Calculated properties

Crystal & System & Theory & Remark & Result \\
\hline
α-cristobalite SiO2(101) with 4.9 single silanols per nm² & surface O atom (bonded to Si, and to Si of the adsorbate; 0.1 Å above the adsorbate-free surface's top heavy atom) beside the adsorbed product of the step O-SiMe2(NMe2)* + O3 → O-SiMe(NMe2)(OOOMe)* (earlier: SiMe2(NMe2)2 binds at O-H and loses NMe2 as HNMe2), coverage 0.61 per nm² & r2SCAN ΔSCF on r2SCAN+rVV10 geometries & its lab check passed, but had no case like this; the product may have lower forms & core-level O 1s binding energy (from the vacuum level of the adsorbate-free surface, calibrated to one measured line) 537.76 eV; core-level O 1s binding-energy shift (relative to the substrate's own line) -0.21 eV; initial-state part of the O 1s shift (relative to the substrate's own line) -0.14 eV; final-state (screening) part of the O 1s shift (relative to the substrate's own line) -0.07 eV \\
hydroxylated monoclinic HfO2 (-111) facet with 2.3 terminal OH and 2.3 μ-OH groups per nm² & O atom (bonded to N, and to Hf of the surface) of intact adsorbed Co(CO)3(NO), coverage = 0.76/nm2 & PBEsol ΔSCF on r2SCAN+rVV10 geometries & its lab check passed, but had no case like this; a bond of the surface opens & core-level O 1s binding energy (from the vacuum level of the adsorbate-free surface, calibrated to one measured line) 537.98 eV; core-level O 1s binding-energy shift (relative to the substrate's own line) 2.63 eV \\